First-principles data

crystal; space group; method; electron effective mass m_e* at 17° to [110] [m₀]; electron effective mass perpendicular to that direction [m₀]
KNa2P3O9; P-1; r²SCAN; 0.57; 0.51